Simulation summary

CaCoMoO₆Sr (P4₂/m) by GAM → net moment 0.30 μB per atom
Ag₃Cd₃Mg₂ (P6̄m2), -0.8% uniaxial deformation along [11̄00] by r2SCAN meta-GGA → mean transverse strain 0.236 %
As₃BiLa₄Mg₄O₂ (Amm2), in the Mg₄La₄BiSb₃O₂ lattice by HSE06 hybrid DFT → calculated band gap 0.00 eV
O₈Ti₃Zr (Pm), -2.4% uniaxial deformation along [010] by r²SCAN+rVV10 → hole mass (harmonic mean over directions) 1.655 m_e
Ca₂FNiO₃ (P4/nmm) by HSE06 hybrid DFT (remark: without LO-TO splitting) → top optical phonon 640 cm⁻¹
HgPb₂Se₃SnTe (Pm), under 3 GPa by r2SCAN meta-GGA → volume 27.4 Å³ per atom
Li3Mg (Fm-3m), on the lattice of Li3Tl by HSE06 hybrid DFT → calculated band gap 0.00 eV
NbO₁₀SbTa₂ (Cm) by DFT (PBEsol) → energy of formation -2.49 eV per atom
Mn2Zr2CSi2 (I4/mmm) by DFT (PBEsol) → volume 13.6 Å³ per atom
CuNi₂Sn (Fm3̄m), sheared by +4.5% between the [110] and [001] axes by DFT-LDA → density of states within about 0.2 eV of the Fermi level 0.535 states/eV per atom, mean Fermi velocity 6.228 10⁵ m/s
AlInSe₆W (P3̄1c) by DFT-LDA → calculated band gap 0.00 eV
In₃KSb₂Te₂ (P4̄m2) by PET-MAD-S 1.6 (machine-learned potential) (remark: doubtful: the cell is unstable against strain in DFT) → bulk modulus 29 GPa